DFT results

crystal; system; method; remark; result
defect complex of C_O and H near the interface of amorphous Al2O3 on amorphous InGaZn4O7; 0.3 Å into the amorphous Al2O3 from interface 1; HSE06; "one site in one model; shallow levels aren't counted; the passivant doesn't stay bonded at the defect; a nearby site is lower; a lower state of another sort isn't counted; includes a wider rearrangement of the stack"; "stable charge with the Fermi level at the VBM of amorphous InGaZn4O7 7 e; stable charge with the Fermi level at the CBM of amorphous InGaZn4O7 -1 e"
defect complex of an oxygen vacancy and an added nitrogen atom near the a-HfO2/a-InGaZn4O7 heterointerface; 1.0 Å into the amorphous HfO2 from interface 1; HSE06; "one site in one model; shallow levels aren't counted; includes a wider rearrangement of the stack; a more oxidized form may be more stable"; stable charge with the Fermi level at the VBM of amorphous InGaZn4O7 5 e